First-principles data

Formula & Symmetry & System & Functional & Remark & Result \\
\hline
gas-phase silylation Cu(dmap)2 + Si2H6 → Cu(SiH3)(dmap) + SiH3OCH(CH2N(CH3)2)(CH3) & - & dmap: 1-dimethylamino-2-propoxide & PW6B95-D3(BJ)//ωB97X-D3(BJ) & not checked against measurements & enthalpy of the doublet transition state relative to the separated reactants at 298 K 21.5 kJ mol⁻¹ \\
Cu Σ5 (001) twist GB (fcc) with Hf & - & replacing the least crowded copper atom, one solute atom for every 0.64 nm² & r2SCAN & this method missed its lab check; may depend strongly on the coverage & solute binding energy relative to a substitutional site in bulk Cu, negative if bound -0.73 eV \\
the reaction AlCl3* + NiCl2* → AlCl4* + NiCl* on Al-terminated NiAl(100) & - & - & RPBE//rev-vdW-DF2 & close to its periodic image, so may depend on the cell's size & E$_{a}$ relative to separately adsorbed reactants 0.93 eV \\
AlGaSb$_{2}$ & P-4m2 & phosphorus replacing gallium, ordered phase of the alloy & r2SCAN+rVV10 & - & unpaired-spin count for q = +2 0.0; unpaired-spin count for q = +1 1; unpaired-spin count for q = 0 0.0; P site-projected magnetic moment inside the PAW augmentation sphere, defect charge +1 0.08 μ_B \\
Si(100)-(2×1) surface with every surface dimer terminated by one Cl per atom & - & etch step Cl(g) → Cl (on its neighbour Si), with the surface's Si-Si parted (the first reaction of Cl• near the C-Si back bond of (*Si)2CCl2; once the site has reacted with 1 Cl2; C in place of the reacting Si atom), A = 1.18 nm² per surface cell & rev-vdW-DF2//r2SCAN+rVV10 & r2SCAN+rVV10 missed its lab check on barriers; a lower path may exist; another bond may react more easily; includes the strain of a crowded layer; its electronic state is in doubt; semilocal DFT tends to lower or remove radicals' barriers; the etchant has already bound at the start; the path was followed in a higher electronic state; the saddle covers only part of the step; the saddle may be that of another motion & reverse activation barrier, E$_{a}$,rev 1.23 eV \\
wurtzite GaN & P63mc & Ca on Ga's site next to S on N's site, charge +1, spin 1/2, about Cs symmetry, nucleus: Ga with 4 N at 1.93 to 1.95 Å, 3.34 Å from the atom with the most spin & r2SCAN on HSE06 geometries & - & ⁶⁹Ga quadrupole coupling constant -3.65 MHz; Voronoi spin population of the atom -0.002 electrons \\
ZnGaInO$_{4}$ & P2/m & complex of tungsten replacing indium and a vacant zinc site, cation-ordered model, 6-fold O-coordinated In site, mean neighbour distance 2.19 Å, spin moment 0 μB at charge +1 and 1 μB at charge 0 & HISS & such values missed their lab check & emission linewidth at 0 K for hole capture by the 0 charge state 0.47 eV \\
a free-standing (011) film of 8 cation layers cut from polar orthorhombic (Pca21) ZrO2 & - & polar axis c, with 5 H2O taken up on each face per 38 Å² cell & r2SCAN+rVV10 & this method missed its lab check; includes the effect of the field from its faces' net charge; the bare film is only metastable & [E(slab + n H$_{2}$O) − E(bare slab) − n E(H$_{2}$O)]/n -1.221 eV \\
bare (110)-oriented W & - & band of the W-O stretch of O bonded to Mo and W (mixed with the Mo-O stretch of O bonded to Mo and W; one mode per cell) at the reacting site before the step MoO2Cl* → MoO2* + Cl* (earlier: MoO2Cl2 dissociates at its bond to Cl), A$_{cell}$ = 1.1 nm² & PBEsol & such values missed their lab check in r2SCAN+rVV10; other bonds also changed, which the equation doesn't show & harmonic normal-mode frequency 484 cm-1 \\
Mo & Im-3m & randomly placed S atoms on Mo sites, 12.0 per 100 lattice sites & PBEsol & - & density of states at the Fermi level 0.67 states/(eV atom) \\
interstitial H near the interface of SiO$_{2}$ on the polar faces of Al$_{0.25}$Ga$_{0.75}$N & - & Al$_{0.25}$Ga$_{0.75}$N(0001) metal face/a-SiO$_{2}$ interface 1, 1.5 Å into the SiO$_{2}$, coordinated to 1 N at q = +1, to 1 Al at q = -1 & HISS & one site in one model; the H stays a proton, with its electrons on the stack's own atoms; its depth differs with its charge; the same calculation in HSE06 missed its lab check & disproportionation energy U_eff for 2 D^q → D^(q+1) + D^(q−1), q = 0 -2.17 eV \\
the reaction CH3C(CH2)NCHCH* → CH2C(CH2)NCHCH* + H* on Ni/Si-terminated NiSi(010) (axes b < a < c) & - & - & harmonic transition-state theory on rev-vdW-DF2 & this method missed its lab check on barriers & log10 of the forward rate constant in s⁻¹ at 200 °C 5.9; log10 of the forward rate constant in s⁻¹ at 300 °C 7.0; log10 of the forward rate constant in s⁻¹ at 400 °C 7.8; log10 of the backward rate constant in site⁻¹ s⁻¹ at 300 °C and unit coverages 5.7 \\
amorphous In2O3 & - & O atom (bonded to 4 In; 3.77 Å from the defect) at an O vacancy (charge +2; the missing O was bonded to 3 In; nearest metals In at 2.1 Å, In at 2.2 Å, In at 2.4 Å, In at 2.8 Å and In at 3.3 Å) & HSE06 on r2SCAN geometries & such values missed their lab check; a learned potential made the glass & C_Q(¹⁷O) -1.42 MHz \\
bare Rh(111) & - & band of the symmetric C-H stretch of CH3 bonded to C (the higher in wavenumber of 2 such; one mode per cell) at the reacting site after the step ZnEt2 → ZnEt* + Et*, 1.0 nm² cell & rev-vdW-DF2 & such values missed their lab check in r2SCAN+rVV10; the product may have lower forms & harmonic normal-mode frequency 2905 cm-1 \\
reaction SiH(CH3)3* → SiH(CH3)2* + CH3* on Ru(0001) precovered with 3.1 Me-amd per nm² & - & 1.59 nm² cell, Me-amd: N,N'-dimethylacetamidinate & harmonic transition-state theory on r2SCAN+rVV10//rev-vdW-DF2 & the same calculation in rev-vdW-DF2 missed its lab check on clean surfaces' barriers; the barrier may be too high, as the path starts above the reactants' lowest state; the barrier may be too low, as DFT didn't follow the whole path; may be too fast, as any rise to the separated fragments isn't counted & log10 of the forward rate constant in s⁻¹ at 200 °C -12.4; log10 of the forward rate constant in s⁻¹ at 300 °C -8.1; log10 of the forward rate constant in s⁻¹ at 400 °C -5.0; common logarithm of the reaction probability per surface collision from the gas phase at 300 °C, layer blocking not included -20.5 \\
ZnMgSe$_{2}$ & P-4m2 & platinum replacing zinc, ordered phase of the alloy & DD-RSH-CAM & a charge may not be stable & most positive stable charge 2 e \\